scalar-relativistic r²SCAN gives the isolated neutral Lu–Tl diatomic system (lowest electronic state found, positive if the Tl end is positive) a dipole moment at a separation of 1.6 Å of -0.78 D, a dipole moment at a separation of 1.8 Å of -0.75 D, a dipole moment at a separation of 2 Å of -0.81 D, a dipole moment at a separation of 2.2 Å of -1.09 D, a dipole moment at a separation of 2.4 Å of -1.41 D and a dipole moment at a separation of 2.6 Å of -1.65 D.

scalar-relativistic r²SCAN predicts that the isolated neutral V–Rb diatomic system (lowest electronic state found, positive if the Rb end is positive) has a dipole moment at a separation of 2 Å of 5.47 D, a dipole moment at a separation of 2.2 Å of 5.48 D, a dipole moment at a separation of 2.4 Å of 5.47 D, a dipole moment at a separation of 2.6 Å of 5.63 D and a dipole moment at a separation of 2.8 Å of 5.75 D.

scalar-relativistic r²SCAN gives an isolated pair of neutral Cr and Tc atoms (lowest electronic state found, positive if the Tc end is positive) a dipole moment at a separation of 0.25 Å of 1.20 D, a dipole moment at a separation of 0.3 Å of 2.49 D, a dipole moment at a separation of 0.35 Å of 1.44 D, a dipole moment at a separation of 0.4 Å of -0.15 D, a dipole moment at a separation of 0.45 Å of -1.70 D and a dipole moment at a separation of 0.5 Å of 0.90 D.

ωB97M-V without VV10//ωB97X-D3(BJ) predicts that gaseous HfCp2(NH2) (name: amidobis(cyclopentadienyl)hafnium) has a permanent dipole moment of 0.14 D.

PBE0-D3(BJ) predicts that gaseous WF6(NMe3) has a dipole moment μ of 5.73 D, a highest occupied molecular orbital (HOMO) energy of -9.18 eV, a calculated E_gap (HOMO-LUMO) of 5.86 eV, a zero-point vibrational energy of 368.9 kJ mol⁻¹, a standard molar entropy at 298 K of 467 J/(mol K) and a strongest IR band position (harmonic) of 666 1/cm.

ωB97X-D3(BJ) predicts that gaseous HfF3I has a total dipole moment of 0.33 D.

ωB97M-V without VV10//ωB97X-D3(BJ) gives gaseous Mg(NMe2) (name: (dimethylamido)magnesium) a permanent dipole moment of 1.70 D.

scalar-relativistic r²SCAN gives the isolated neutral N–Ir diatomic system (lowest electronic state found, positive if the Ir end is positive) a dipole moment at a separation of 0.2 Å of -0.61 D, a dipole moment at a separation of 0.25 Å of -1.05 D, a dipole moment at a separation of 0.3 Å of -1.34 D, a dipole moment at a separation of 0.35 Å of -0.50 D, a dipole moment at a separation of 0.4 Å of 0.06 D and a dipole moment at a separation of 0.45 Å of 0.28 D.

ωB97M-V without VV10//ωB97X-D3(BJ) predicts that gaseous YCl3(OH2) (name: aquatrichloroyttrium) has a permanent dipole moment of 4.77 D.

scalar-relativistic r²SCAN gives an isolated pair of neutral Cl and As atoms (lowest electronic state found, positive if the As end is positive) a dipole moment at a separation of 1.8 Å of -0.55 D and a dipole moment at a separation of 2 Å of 0.44 D.

rev-vdW-DF2 gives gaseous Si2Br6 (from the crystal with space group C2/m, 1 formula unit per primitive cell) a permanent dipole moment of 0.00 D, a lowest ω_harm of 16 1/cm, a Si-Br bond length (avg.) of 2.220 angstrom and a mean Si-Si bond length of 2.344 Å.

ωB97M-V without VV10//ωB97X-D3(BJ) predicts that gaseous Ta(NtBu)Cl3 (name: (tert-butylimido)trichlorotantalum) has a permanent dipole moment of 2.14 D.

ωB97X-D3(BJ) predicts that gaseous RuH(SiHCl2)(CO)3 has a total dipole moment of 3.54 D.

ωB97X-D3(BJ) gives gaseous RuCpF a total dipole moment of 4.00 D.

PBE0-D3(BJ) gives gaseous BMe2(acac) (acac: acetylacetonato) a dipole moment μ of 4.62 D, a highest occupied molecular orbital (HOMO) energy of -6.75 eV, a calculated E_gap (HOMO-LUMO) of 4.92 eV, a zero-point vibrational energy of 504.8 kJ mol⁻¹, a standard molar entropy at 298 K of 435 J/(mol K) and a strongest IR band position (harmonic) of 1593 1/cm.

scalar-relativistic r²SCAN predicts that the isolated neutral Sn–I diatomic system (lowest electronic state found, positive if the I end is positive) has a dipole moment at a separation of 0.35 Å of 2.77 D, a dipole moment at a separation of 0.4 Å of 3.33 D, a dipole moment at a separation of 0.45 Å of 1.04 D, a dipole moment at a separation of 0.5 Å of 0.88 D, a dipole moment at a separation of 0.6 Å of -0.24 D and a dipole moment at a separation of 0.7 Å of 0.44 D.